Simulation summary

- m-hafnium oxide, C_O–In_Hf center, charge 0, spin 1/2, on the O site with 3 Hf at a mean 2.08 Å, about C1 symmetry, nucleus: O with 1 C at 1.45 Å and 2 Hf at 2.13 to 2.15 Å, 1.45 Å from the atom with the most spin: hybrid DFT (HSE06) oxygen-17 hyperfine interaction tensor eigenvalue closest to zero 3.15 MHz, ¹⁷O principal hyperfine coupling constant (middle by magnitude) 5.48 MHz, oxygen-17 hyperfine interaction tensor eigenvalue farthest from zero -30.9 MHz, core spin-polarisation contribution to A_iso(¹⁷O) 7.89 MHz
- alpha-alumina, Mg_Al–Y_Al center, charge +2, spin 3/2, about C1 symmetry, nucleus: O with 3 Al at 1.90 to 1.95 Å, 1 O at 2.18 Å and 1 Mg at 2.41 Å, 2.79 Å from the atom with the most spin: hybrid DFT (HSE06) oxygen-17 hyperfine interaction tensor eigenvalue closest to zero 13.5 MHz, ¹⁷O principal hyperfine coupling constant (middle by magnitude) 14.9 MHz, oxygen-17 hyperfine interaction tensor eigenvalue farthest from zero -85.8 MHz, core spin-polarisation contribution to A_iso(¹⁷O) 28.5 MHz
- baddeleyite (zirconia), Al_Zr–F_i center, charge -1, spin 1/2, about C1 symmetry, nucleus: O with 1 O at 2.07 Å and 3 Zr at 2.09 to 2.18 Å, 2.07 Å from the atom with the most spin: hybrid DFT (HSE06) (remark: this charge is never the stable one) oxygen-17 hyperfine interaction tensor eigenvalue closest to zero 5.26 MHz, ¹⁷O principal hyperfine coupling constant (middle by magnitude) 5.71 MHz, oxygen-17 hyperfine interaction tensor eigenvalue farthest from zero -173 MHz, core spin-polarisation contribution to A_iso(¹⁷O) 51.6 MHz